When MgAu8Ga2 intermetallic (C2/m, monoclinic) is calculated with PET-OMat-S (machine-learned potential), the lowest zone-center optical phonon frequency (negative if imaginary) is 28.66 cm^-1.
We ran r2SCAN+rVV10 on SrPtPdO6 (strontium platinum palladium oxide) (P312, trigonal) and found that its V/N is 13.8 A^3/atom.
We ran GGA-PBEsol on Y3CuPd3Ga4 (Imm2) and found that its electronic DOS in a window of about ±0.4 eV centered on the Fermi energy is 0.623 states/eV per atom and its formation energy referenced to the Immm phases of Y3Pd4Ga4 and Y3Cu4Ga4 is 4.179 meV per atom.
When VMoB2 (vanadium molybdenum boride) (Pmc2_1, orthorhombic) is calculated with r²SCAN, the theoretical E_gap is 0.00 eV.
We ran HSE06+D3(BJ) on a sheet of Ge3As2P (C2/m) (1 layer) and found that its m_e* is 0.25 m0.
We ran LDA on Rh5Co8Ni3 intermetallic (P3m1, trigonal) and found that its electronic DOS in a window of about ±0.4 eV centered on the Fermi energy is 1.296 states/eV per atom, its spin polarisation in the vicinity of the Fermi level is -20.72 % and its largest local spin magnetic moment μ_spin is 1.731 Bohr magnetons.
When BaPb3Mg2F12 (barium lead magnesium fluoride) (Amm2, orthorhombic) is calculated with r²SCAN (remark: doubtful: the cell and its end members may not have kept one structure), the formation energy referenced to the I4/mmm phases of Ba2MgF6 and Pb2MgF6 is -10.77 meV per atom.
We ran r²SCAN on Cu substituting for Pd (4-fold site) in La2Pd3AgP4 (C222) (1 in 9) and found that its cell parameter a is 6.165 angstrom, its lattice parameter b is 6.178 angstrom, its cell parameter along the c axis is 9.677 angstrom, its average distance from the impurity site to the 4 nearest atoms is 2.506 angstrom and its ΔV_atom/V_atom is -0.267 %.
We ran r²SCAN on arsenic on the selenium site in MgCdSe2 (magnesium cadmium selenide) (P-4m2, tetragonal) (1 in 16) and found that its total spin magnetic moment of the cell is 1 Bohr magnetons and its largest local spin magnetic moment μ_spin is 0.360 Bohr magnetons.
We ran r²SCAN on the (100) surface of Cd4HgO5 (C2/m) (9.6 Å film) and found that its surface energy γ is 1.62 J/m2.
We ran HSE on hafnium on the niobium site in A15 PtNb3 (Pm-3n, cubic) (1 in 24) (remark: doubtful: it includes the strain energy of another functional's geometry) and found that its energy of substitution is -0.38 eV.
When Ba2Au5Sb2As (P-4m2) is calculated with MS0 (remark: doubtful: it includes the strain energy of another functional's geometry), the enthalpy of formation is -0.57 eV atom⁻¹.